First-principles data

formula; space group; method; result
orthorhombic AgSbTe; Pnma; r2SCAN+rVV10; "density 6.04 g/cm³; energy above competing phases 62 meV/atom; cohesive energy 2.82 eV/atom"
hexagonal Tc₃Rh; P6₃/mmc; DFT (r2SCAN); "density 11.73 g/cm³; energy above competing phases -77 meV/atom; cohesive energy 6.22 eV/atom; states at Fermi level 0.88 per eV per atom"